1. AuInSTe (I212121): hybrid DFT (HSE06) computed smallest direct gap 0.198 eV
2. rhombohedral SnS₂ (R3̄m), +0.8% (0001) biaxial strain: HSE06+D3(BJ) computed smallest direct gap 2.520 eV, strain-induced change in total energy 1.473 meV atom⁻¹, direction-averaged in-plane stress σ_ip (positive for tension) 1.332 GPa; vs lab value: unstrained SnS2 (CdI2 type (C6), P-3m1): smallest direct gap = 2.88 eV (direct transition, optical absorption)